Computed values

O at an interstitial site near the interface between (11-20)-oriented 4H-SiC and its SiO2 overlayer, on the a-SiO2 side, 1.0 Å from interface 2, bonds to Si: 2 at charge +2, 2 at charge -2
functional: DFT-HSE06
remark: one site in one model; includes a wider rearrangement of the stack; its rebonding leaves an atom further out short of a bond; the defect moves or rebonds away from this site; its depth differs with its charge; this method missed its lab check
effective Hubbard correlation energy U of the defect at charge 0: 1.08 eV